Relaxed structures from a DFT study of the gas-phase ligand exchange NbCl5 + In(CH3)3 → Nb(CH3)Cl4 + In(CH3)2Cl

They can include metastable forms and fragments. Learned potentials proposed many of the starting structures.

The products' complex (3 C, 5 Cl, 9 H, 1 In and 1 Nb atoms, singlet), relaxed in ωB97X-D3(BJ):
19
pbc="F F F"
Nb -1.949 -0.607 0.958
Cl -1.251 0.894 -0.981
Cl -4.083 -0.418 0.234
Cl 0.52 -0.875 1.514
Cl -2.398 -2.082 2.612
Cl -1.665 1.361 2.136
In 1.198 0.895 -0.22
C 2.101 -0.313 -1.715
H 3.035 0.133 -2.087
H 2.326 -1.305 -1.297
H 1.405 -0.432 -2.558
C 1.412 2.679 0.898
H 2.333 3.217 0.628
H 1.435 2.431 1.968
H 0.544 3.326 0.709
C -1.291 -2.025 -0.523
H -0.347 -1.818 -1.036
H -1.216 -2.983 0.018
H -2.109 -2.077 -1.259
